Simulation summary

compound & system & theory & remark & result \\
\hline
NH$_2$- and NH-covered beta-phase Si$_3$N$_4$(10$\bar{1}$0) (4.5 and 4.5 per nm², respectively) & surface N atom (bonded to 2 H and Si, and to Al of the adsorbate; donating 2 H bonds to N; 0.1 Å above the adsorbate-free surface's top heavy atom) beside intact adsorbed AlMe2Cl, adsorption density 0.76 nm⁻² & r²SCAN ΔSCF on r²SCAN+rVV10 geometries & its lab check passed, but had no case like this & E$_B$(N 1s) (adsorbate-free surface E$_{vac}$ = 0, calibrated to one experimental line) 403.05 eV; nitrogen 1s core-electron binding energy shift (ΔCEBE) from the same level in the substrate 1.70 eV; initial-state component of the N 1s binding energy shift with respect to the substrate line 1.05 eV; final-state relaxation term in BE(N 1s) − BE(substrate N 1s) 0.65 eV \\
bare TiN(100) & N atom (in H6NSi2; bonded to 2 Si, and to Ti of the surface) of the adsorbed product of the step SiH3(NSi2H6) → SiH3* + NSi2H6*, coverage 0.86 per nm² & r²SCAN ΔSCF on r²SCAN+rVV10 geometries & its lab check passed, but had no case like this; the program warned about the relaxation's electronic state; the product may have lower forms & N 1s core-level binding energy (CLBE, Fermi-level reference, aligned to one measured peak) 397.75 eV; nitrogen 1s core-electron binding energy shift (ΔCEBE) from the same level in the substrate 0.53 eV; initial-state component of the N 1s binding energy shift with respect to the substrate line -0.52 eV; final-state relaxation term in BE(N 1s) − BE(substrate N 1s) 1.05 eV \\
($\bar{1}$11) face of monoclinic-phase HfO$_2$ hydroxylated to 2.3 terminal and 2.3 bridging OH nm⁻² with 2.3 coadsorbed H$_2$O nm⁻² & N atom (in C8H24N4Ta; bonded to 2 C and Ta, and to Hf of the surface) of the adsorbed product of the step O-H* + Ta(NMe2)5 → O-Ta(NMe2)4* + HNMe2, adsorption density 0.76 nm⁻² & r²SCAN ΔSCF on r²SCAN+rVV10 geometries & its lab check passed, but had no case like this; the product may have lower forms & E$_B$(N 1s) (adsorbate-free surface E$_{vac}$ = 0, calibrated to one experimental line) 402.42 eV \\